Cu2Si2O5 in P21/c
functional: r2SCAN+U+rVV10
E_f: -2.2 eV atom⁻¹

SrBeS2 in I-42d
functional: HSE06 hybrid DFT
theoretical electronic band gap: 3.6 eV

triclinic LiVO4H2 in P1, scheme: MBD-FI, parts: layers
functional: HSE06+TS (on r2SCAN+rVV10's structures)
remark: unreliable with an alkali metal
interlayer binding energy at the HSE06+TS level: 64.6 meV/Å^2

orthorhombic Ga5Ho3 in Cmcm
functional: r2SCANh
remark: 4f levels left out
theoretical electronic band gap: 0.0 eV

AgIn3P2Te2 in P-4m2
functional: HSE06 hybrid DFT
valence band complexity factor N_v*K* from HSE06: 0.9
smallest principal hole effective mass (HSE06): 0.25 m_0
m_h* in the heaviest direction (HSE06): 0.83 m_0
minimum vertical separation between the two highest valence bands near the VBM (HSE06): 0.18 eV
assured valence-band Fermi surface complexity factor N_v*K* from HSE06: 0.9
assured HSE06 hole DOS effective mass: 0.30 m_0

tetragonal CoMnSc in P4mm
functional: r2SCAN meta-GGA
compression modulus: 89 GPa

hexagonal SnCuLa3Se7 in P63
functional: r2SCAN+rVV10, without spin-orbit coupling, over all directions
electron effective mass m*: 0.78 m_0

V2Re in P-3m1, interstitial H
functional: r2SCAN meta-GGA
remark: in a cell of 9 atoms
H–host binding energy for a single guest atom: -0.16 eV
volume occupied by a single inserted H atom: 2.8 Å³

triclinic Sb(N3)3 (antimony(III) azide) in P-1
functional: HSE06 hybrid DFT
theoretical lowest direct bandgap: 3.32 eV
theoretical electronic band gap E_g with SOC included: 3.22 eV

tetragonal Si40C39 in I-4
functional: r2SCAN meta-GGA
compression modulus: 219 GPa

orthorhombic V3(PO4)2 (vanadium(II) phosphate) in Pca21
functional: r2SCAN+U
compression modulus: 109 GPa

orthorhombic In2Ba2Se5 in Pna21, (010) facet
functional: r2SCAN+rVV10
surface energy: 0.5 J/m^2

rhombohedral Cr18Si5O33(CH3)5(BO3) in R3
functional: r2SCAN+U+rVV10
ρ: 3.26 g cm⁻³
E_hull (compound itself excluded from the hull): 46 meV/atom

D023 titanium trialuminide, (112) facet
functional: r2SCAN meta-GGA
work function φ: 4.3 eV

trigonal Dy2O2Se in P-3m1
functional: r2SCAN meta-GGA
compression modulus: 123 GPa

tetragonal Pd3Ti in I4/mmm
functional: r2SCAN meta-GGA
ρ: 10.27 g cm⁻³
E_hull (compound itself excluded from the hull): 42 meV/atom
cohesive energy: 4.86 eV atom⁻¹
N(E_F): 0.44 per eV per atom

orthorhombic Mg2SeS in Pmmn
functional: DD-RSH-CAM with spin-orbit coupling
theoretical electronic band gap: 4.1 eV

tetragonal Ta2LaKO7 in P4122, (100) facet
functional: GGA-PBEsol
surface energy: 1.1 J/m^2

tetragonal Ge2SiO6 in P42/mnm, copper interstitial defect
functional: r2SCAN, against HSE06's band edges
E_C − E_D: 0.11 eV
deepest defect level measured from the nearest band edge: 2.33 eV

tetragonal Al2ThLa9N5 in P4/mmm
functional: GGA-PBEsol
theoretical electronic band gap: 0.0 eV

monoclinic Nb3Th2AgO12 in C2/c
functional: r2SCAN meta-GGA
E_f: -3.1 eV atom⁻¹

monoclinic PdMgY2O6 in P21/c, neutral oxygen vacancy
functional: r2SCAN with the RPA's correction
RPA-corrected oxygen vacancy formation energy: 3.14 eV

orthorhombic TaSrOF5 in Pmmn
functional: r2SCAN meta-GGA
theoretical electronic band gap: 4.9 eV

orthorhombic HfCuCsSe3 in Pnma
functional: r2SCAN+rVV10
net magnetization: 0.0 μB/atom